DFT results

Calculations on a periodically ordered alloy containing 1 B_Al per 8 Al lattice sites in AlN [P63mc, No. 186] (wurtzite phase, neutral Al7BN8 cell with P3m1 symmetry, under uniaxial tensile stress in the [0001] direction) with DFT (r2SCAN) yield a length of the most stretched B–N bond at 0% tensile strain of 1.597 Å, a length of the most stretched B–N bond at 1% tensile strain of 1.612 Å, a length of the most stretched B–N bond at 2.5% tensile strain of 1.638 Å, a length of the most stretched B–N bond at 5% tensile strain of 1.694 Å, a length of the most stretched B–N bond at 6.2% tensile strain of 1.748 Å and a length of the most stretched B–N bond at 7.5% tensile strain of 1.809 Å.